| Compound | Space group | Method | Formation energy per atom [eV per atom] |
|---|---|---|---|
| monoclinic Sn3SrSe4 | Pm, no. 6 | r2SCAN+rVV10 | -0.93 |